gaseous SiBr(NH2)3 was studied in ωB97X-D3(BJ), where its electric dipole moment equals 2.72 D.

gaseous [Sc(nPr)3]2 was studied in PBE0-D3(BJ), where its molecular dipole moment equals 0.03 D, its E_HOMO equals -5.97 eV, its theoretical ΔE_HOMO-LUMO equals 5.18 eV, its ZPE equals 1447.6 kJ/mol, its S⦵(298 K) equals 874 J/(mol K) and its harmonic frequency of the strongest IR band equals 3032 cm^-1.

gaseous Nb(N(CH3)2)4(SiH3) was studied in ωB97X-D3(BJ), where its electric dipole moment equals 3.54 D.

Within scalar-relativistic r2SCAN, a pair of neutral Na and Re atoms in vacuum (positive sign corresponds to δ+ on Re, lowest electronic state obtained) is found to have a dipole moment function μ(R) at R = 0.6 Å of 0.19 D, a dipole moment function μ(R) at R = 0.7 Å of 0.53 D, a dipole moment function μ(R) at R = 0.8 Å of 0.42 D, a dipole moment function μ(R) at R = 0.9 Å of 0.93 D, a dipole moment function μ(R) at R = 1 Å of -3.65 D and a dipole moment function μ(R) at R = 1.1 Å of -3.10 D.

Within ωB97M-V without VV10//ωB97X-D3(BJ), gaseous AlCl3 (name: aluminium trichloride) is found to have an electric dipole moment of 0.01 D.

Within PBE0-D3(BJ), gaseous NbCl2 is found to have a molecular dipole moment of 0.68 D, an E_HOMO of -6.41 eV, a theoretical ΔE_HOMO-LUMO of 3.40 eV, a ZPE of 4.9 kJ/mol, a S⦵(298 K) of 307 J/(mol K) and a harmonic frequency of the strongest IR band of 422 cm^-1.

an isolated pair of neutral K and Ga atoms (lowest electronic state found, positive if the Ga end is positive) was studied in scalar-relativistic r2SCAN, where its dipole moment function μ(R) at R = 1.8 Å equals -6.88 D, its dipole moment function μ(R) at R = 2 Å equals -6.90 D, its dipole moment function μ(R) at R = 2.2 Å equals -7.06 D, its dipole moment function μ(R) at R = 2.4 Å equals -7.39 D, its dipole moment function μ(R) at R = 2.6 Å equals -7.87 D and its dipole moment function μ(R) at R = 2.8 Å equals -5.60 D.

Within ωB97M-V without VV10//ωB97X-D3(BJ), gaseous AlCpCl (name: chloro(cyclopentadienyl)aluminium) is found to have an electric dipole moment of 3.12 D.

Within scalar-relativistic r2SCAN, a pair of neutral B and Mn atoms in vacuum (positive sign corresponds to δ+ on Mn, lowest electronic state obtained) is found to have a dipole moment function μ(R) at R = 1.4 Å of 3.66 D, a dipole moment function μ(R) at R = 1.5 Å of 1.61 D and a dipole moment function μ(R) at R = 1.6 Å of 1.92 D.

gaseous PF5 was studied in PBE0-D3(BJ), where its molecular dipole moment equals 0.00 D, its E_HOMO equals -12.13 eV, its theoretical ΔE_HOMO-LUMO equals 11.68 eV, its ZPE equals 44.3 kJ/mol, its S⦵(298 K) equals 302 J/(mol K) and its harmonic frequency of the strongest IR band equals 1021 cm^-1.

gaseous Ir(nacnac)3 (nacnac: N,N'-dimethyl-2,4-pentanediiminato) was studied in PBE0-D3(BJ), where its molecular dipole moment equals 0.00 D, its E_HOMO equals -4.64 eV, its theoretical ΔE_HOMO-LUMO equals 4.42 eV, its ZPE equals 1549.8 kJ/mol, its S⦵(298 K) equals 788 J/(mol K) and its harmonic frequency of the strongest IR band equals 1570 cm^-1.

gaseous V(NtBu)(NEtMe)3 was studied in PBE0-D3(BJ), where its molecular dipole moment equals 0.40 D, its E_HOMO equals -5.72 eV, its theoretical ΔE_HOMO-LUMO equals 4.85 eV, its ZPE equals 1203.7 kJ/mol, its S⦵(298 K) equals 706 J/(mol K) and its harmonic frequency of the strongest IR band equals 1312 cm^-1.

Within scalar-relativistic r2SCAN, an isolated pair of neutral He and Hf atoms (lowest electronic state found, positive if the Hf end is positive) is found to have a dipole moment function μ(R) at R = 1.4 Å of -0.35 D, a dipole moment function μ(R) at R = 1.5 Å of -0.62 D, a dipole moment function μ(R) at R = 1.6 Å of -0.84 D, a dipole moment function μ(R) at R = 1.8 Å of -1.08 D, a dipole moment function μ(R) at R = 2 Å of -1.11 D and a dipole moment function μ(R) at R = 2.2 Å of -1.00 D.

Within ωB97M-V without VV10//ωB97X-D3(BJ), gaseous Fe(C4H6)(CO) (name: (butadiene)(carbonyl)iron) (remark: spin-contaminated) is found to have an electric dipole moment of 1.84 D.

gaseous Sb(vinyl)3 (name: trivinylantimony) was studied in ωB97M-V without VV10//ωB97X-D3(BJ), where its electric dipole moment equals 0.52 D.

Within ωB97M-V without VV10//ωB97X-D3(BJ), gaseous ReO2(NH2) (name: amidodioxorhenium) is found to have an electric dipole moment of 5.01 D.

gaseous MnCp(C2H4)(CO)2 was studied in PBE0-D3(BJ), where its molecular dipole moment equals 2.88 D, its E_HOMO equals -6.57 eV, its theoretical ΔE_HOMO-LUMO equals 6.24 eV, its ZPE equals 416.3 kJ/mol, its S⦵(298 K) equals 434 J/(mol K) and its harmonic frequency of the strongest IR band equals 2040 cm^-1.

a pair of neutral Al and Tc atoms in vacuum (positive sign corresponds to δ+ on Tc, lowest electronic state obtained) was studied in scalar-relativistic r2SCAN, where its dipole moment function μ(R) at R = 1.1 Å equals 0.88 D, its dipole moment function μ(R) at R = 1.2 Å equals 2.58 D, its dipole moment function μ(R) at R = 1.3 Å equals 2.09 D, its dipole moment function μ(R) at R = 1.4 Å equals 1.63 D, its dipole moment function μ(R) at R = 1.5 Å equals -0.23 D and its dipole moment function μ(R) at R = 1.6 Å equals 0.01 D.

Within scalar-relativistic r2SCAN, a pair of neutral O and Ru atoms in vacuum (positive sign corresponds to δ+ on Ru, lowest electronic state obtained) is found to have a dipole moment function μ(R) at R = 0.15 Å of -0.81 D, a dipole moment function μ(R) at R = 0.2 Å of -0.35 D, a dipole moment function μ(R) at R = 0.25 Å of -0.14 D, a dipole moment function μ(R) at R = 0.3 Å of -0.01 D, a dipole moment function μ(R) at R = 0.35 Å of -0.13 D and a dipole moment function μ(R) at R = 0.4 Å of -0.47 D.

Within PBE0-D3(BJ), gaseous CuEt is found to have a molecular dipole moment of 1.48 D, an E_HOMO of -6.01 eV, a theoretical ΔE_HOMO-LUMO of 4.31 eV, a ZPE of 167.9 kJ/mol, a S⦵(298 K) of 288 J/(mol K) and a harmonic frequency of the strongest IR band of 1158 cm^-1.

a pair of neutral B and In atoms in vacuum (positive sign corresponds to δ+ on In, lowest electronic state obtained) was studied in scalar-relativistic r2SCAN, where its dipole moment function μ(R) at R = 0.125 Å equals -0.06 D, its dipole moment function μ(R) at R = 0.15 Å equals -0.05 D, its dipole moment function μ(R) at R = 0.2 Å equals 0.19 D, its dipole moment function μ(R) at R = 0.25 Å equals 0.30 D, its dipole moment function μ(R) at R = 0.3 Å equals 0.16 D and its dipole moment function μ(R) at R = 0.35 Å equals -0.19 D.

Within ωB97M-V without VV10//ωB97X-D3(BJ), gaseous GeMe3(NC4H8) (name: trimethyl(pyrrolidino)germane) is found to have an electric dipole moment of 0.53 D.

Within scalar-relativistic r2SCAN, an isolated pair of neutral He and Si atoms (lowest electronic state found, positive if the Si end is positive) is found to have a dipole moment function μ(R) at R = 0.05 Å of -0.38 D, a dipole moment function μ(R) at R = 0.07 Å of -0.69 D, a dipole moment function μ(R) at R = 0.1 Å of -1.11 D, a dipole moment function μ(R) at R = 0.125 Å of -1.34 D, a dipole moment function μ(R) at R = 0.15 Å of -1.47 D and a dipole moment function μ(R) at R = 0.2 Å of -1.50 D.

a pair of neutral Br and Zr atoms in vacuum (positive sign corresponds to δ+ on Zr, lowest electronic state obtained) was studied in scalar-relativistic r2SCAN, where its dipole moment function μ(R) at R = 2.2 Å equals 1.97 D.